First-principles data

formula & symmetry & case & functional & surface energy γ [J/m^2] \\
\hline
CaMgSi & P63/mmc & (10-12) surface & r2SCAN & 0.70 \\
antiperovskite Sc3InN & Pm-3m & (110) surface & PBE & 1.74 \\
AcIr3B2 & P6/mmm & (10-11) surface & r2SCAN & 1.19 \\
ZnAl8As9 & I-4m2 & (100) surface, alt. termination & r2SCAN & 0.86 \\
SrPb & Cmcm & (010) surface & PBE & 0.31 \\
BaIr2Ga2 & P4/nmm & (001) surface & PBE & 0.93 \\
LaRh2Ge2 & I4/mmm & (001) surface & r2SCAN & 1.16 \\
half-Heusler MgPdSb & - & (100) surface & r2SCAN+rVV10 & 1.23 \\